DFT-HSE06 gives HgMgLiF6 in C2/c, #15 a maximum absolute local magnetic moment on Hg (atomic-sphere integration) of 0.37 μ_B and a maximum absolute local magnetic moment on F (atomic-sphere integration) of 0.16 μ_B.

DFT-HSE06 gives PdHBr4 in C2/c, #15 a maximum absolute local magnetic moment on Pd (atomic-sphere integration) of 0.52 μ_B.